First-principles data

DFT-r2SCAN gives Li2MgZrSe4 in P2/m a mean electron effective mass of 0.44 electron masses.

DFT-r2SCAN predicts that Cs2ScInTe4 in C2 has a mean electron effective mass of 0.64 electron masses.

PBEsol+D3(BJ) predicts that LuCdPO in R-3m has a mean electron effective mass of 0.24 electron masses.

DFT-r2SCAN gives LaLuSi2O7 in C2 a mean electron effective mass of 0.57 electron masses.

DFT-r2SCAN gives ZnCd3As4O14 in C2 a mean electron effective mass of 0.31 electron masses.

DFT-PBEsol gives Li2TlI3 in P-4m2 a mean electron effective mass of 0.44 electron masses.

DFT-r2SCAN predicts that ZrSnGe2O8 in Imm2 has a mean electron effective mass of 0.30 electron masses.

DFT (LDA) gives BaSb2Te4 in R-3m (remark: doubtful: the gap is so narrow that the bands may be inverted) a mean electron effective mass of 0.12 electron masses.

r²SCAN+D3(BJ) gives MgVI3Br in C2/m (remark: doubtful) a mean electron effective mass of 1.29 electron masses.

AM05 predicts that Ba2GaO3Cl in P4/nmm has a mean electron effective mass of 0.36 electron masses.

LAK gives Cd2Zn4S3Te3 in P3m1 a mean electron effective mass of 0.17 electron masses.

DFT (LDA) gives CdPbSSe in P-6m2 a mean electron effective mass of 0.10 electron masses.

r²SCAN+D3(BJ) predicts that Si3GeS4Se4 in P1 has a mean electron effective mass of 0.91 electron masses.

r²SCAN+D3(BJ) gives MgCdZn3Se5 in R3m a mean electron effective mass of 0.14 electron masses.

DFT-r2SCAN gives Ag2GeS3 in Cc a mean electron effective mass of 0.16 electron masses.

SOGGA gives BeCd2ZnTe4 in R3m a mean electron effective mass of 0.10 electron masses.